First-principles data

## CaBe2Ge2-type Ni2SmAs2
PBEsol with the coupling to phonons results
Sommerfeld coefficient: 5.49 mJ/(mol K²)

## SnLaO(201) (space group #129)
r2SCAN+rVV10 results
γ_surf: 0.88 J/m²

## Al2ZnGeN4 (space group #121)
r2SCAN+rVV10, quasi-harmonic to first order results
r²SCAN mean coefficient of linear thermal expansion (CLTE) between 300 and 1000 K: 5.2 10⁻⁶/K
r2SCAN thermal pressure coefficient at 300 K: 2.08 MPa/K
average Grüneisen parameter at 300 K (r2SCAN): 0.83
r2SCAN-calculated average linear thermal expansivity at T = 300 K: 3.5 10⁻⁶/K
coefficient of thermal expansion αa in the a direction at 300 K calculated with r2SCAN: 3.7 10⁻⁶/K
r2SCAN b-axis CTE at 300 K: 3.7 10⁻⁶/K

## Co4Tc3Ge(114) (space group #139)
DFT (r2SCAN) results
γ_surf: 2.14 J/m²

## Be3Pd2Rh (space group #164)
DFT (r2SCAN) results
net spin moment: 0.00 μ_B/atom

## CuGeAsS (space group Pmn21)
hybrid DFT (HSE06) results
theoretical bandgap energy: 0.91 eV

## Sr2FeAlO6 (space group P4/mmm)
r2SCAN+U results
K0: 162 GPa

## GaZr3C (space group #63)
r2SCAN, intrinsic part, bands filled at 300 K results
r²SCAN intrinsic SHC for a spin current polarized along its flow direction: 49 ħ/e S/cm
spin Hall conductivity (r2SCAN): -63 ħ/e S/cm

## LiCa3Sb (space group Cmcm)
r2SCAN, from the Fermi surface results
mean plasma energy ħω_p: 2.59 eV

## InSc2S (space group #194)
r2SCAN, from the Fermi surface results
mean plasma energy ħω_p: 3.33 eV

## VHfO4 (space group #13)
r2SCAN+U, with HSE06's ε∞ results
static εr: 23.2

## Cu3IrMg2 (space group #166)
the bands' velocities (r2SCAN, with PBEsol's spin-orbit correction) results
unscreened plasma frequency (r2SCAN, spin-orbit corrected where applicable): 4.29 eV

## BaSi4O9 (space group #188), temperature: 300
Boltzmann equation in PET-MAD, on a structure that the potential relaxed and DFT didn't results
MLIP-BTE fraction of phonon thermal conductivity arising from intermode tunneling at 300 K: 11.38 %
MLIP-BTE ratio of four-phonon to total scattering for heat-conducting modes at T = 300 K: 4.3 %
phonon mean free path at 50% cumulative lattice thermal conductivity at 300 K (BTE, machine-learning potential): 9.7 nm
lattice thermal conductivity κa at 300 K (Boltzmann transport, ML potential): 3.58 W/mK
lattice thermal conductivity κb at 300 K from BTE calculations with an ML potential: 3.58 W/mK
c-axis phonon thermal conductivity κph at T = 300 K (Boltzmann transport equation, MLFF): 8.70 W/mK

## CrB-type VB (space group Cmcm), (111) surface
DFT (PBEsol) results
work function φ: 4.68 eV

## Ga4Ag4Sr3 (space group #71)
DFT (r2SCAN) results
ΔEf: -0.37 eV atom⁻¹

## LaAu (space group Pnma)
DFT (r2SCAN) results
atomic volume: 27.6 A^3/atom

## Sc2Ba2O5 (space group #55)
DFT (r2SCAN) results
ΔEf: -3.43 eV atom⁻¹

## MnAuSn (space group F-43m), (110) surface
DFT (r2SCAN) results
work function φ: 4.52 eV

## Zn7Ba2F18 (space group #2)
DFT (r2SCAN) results
net spin moment: 0.00 μ_B/atom

## AgRh2La6 (space group #162)
DFT (r2SCAN) results
net spin moment: 0.00 μ_B/atom

## Rb2GeS3 (space group C2/m)
hybrid DFT (HSE06) results
ΔEf: -1.05 eV atom⁻¹

## delafossite GaCuO2
r2SCAN+U results
BTE-calculated LTC along the a axis at 300 K using r2SCAN+U: 23.17 W/mK
κ_lat,b (300 K, BTE, r²SCAN+U): 23.17 W/mK
lattice thermal conductivity along the c axis at 300 K (BTE, r2SCAN+U): 39.05 W/mK
maximum directional κL at 300 K from the r2SCAN+U phonon Boltzmann transport equation: 39.05 W/mK
r2SCAN+U BTE phonon MFP at 50% thermal conductivity accumulation at 300 K: 114.2 nm
average κL at 300 K without isotope scattering (r2SCAN+U, phonon BTE): 28.94 W/mK

## CrInF6 (space group #148)
hybrid DFT (HSE06) results
remark: the magnetic order is undecided
largest atom-resolved magnetic moment: 2.43 Bohr magnetons
net magnetization: 0.31 T
energy advantage of parallel spin alignment over the best alternative arrangement: 0.0 meV per magnetic atom

## Zn2Ca3Li5 (space group #127)
anisotropic Eliashberg theory in r2SCAN results
Tc (anisotropic Eliashberg, r2SCAN, any SOC correction included): 0.2 K